compound & system & functional & remark & In 1s XPS binding energy shift (initial-state approximation) referenced to the mean of all In sites in the defect-free film [eV] & initial-state In 1s core-level binding energy shift relative to the same atom in the defect-free structure [eV] \\
\hline
amorphous In-Ga oxide (In:Ga = 2:1) & In atom (bonded to 6 O; 3.42 Å from the defect) at interstitial H (charge -1; as a hydroxyl; nearest metals In at 2.5 Å, Ga at 2.6 Å, In at 2.6 Å, In at 2.7 Å and In at 3.3 Å) & DFT-r2SCAN & not checked against measurements; a learned potential made the glass; metals trap two of the electrons, and in HSE06 such forms are almost never as stable as charge +1; without the cell's charged background, about 0.2 eV higher per unit of positive charge; with the core hole its sign may differ & -0.39 & -0.03 \\
In-Zn-O in the amorphous phase (In:Zn at. ratio 2:1) & In atom (bonded to 6 O; 3.00 Å from the defect) at an O vacancy with one H 3.1 Å away (charge -1; as H on metal; the missing O was bonded to 3 In; the metals nearest to the vacant site are In at 1.5 Å, In at 2.1 Å, In at 2.4 Å, Zn at 2.4 Å and In at 3.6 Å) & DFT-r2SCAN & not checked against measurements; a learned potential made the glass; it may ionize in a larger cell; metals trap two of the electrons, and in HSE06 such forms are almost never as stable as charge +1; includes a lasting rearrangement of the glass; without the cell's charged background, about 0.2 eV higher per unit of positive charge; with the core hole its sign may differ & 0.03 & -0.08 \\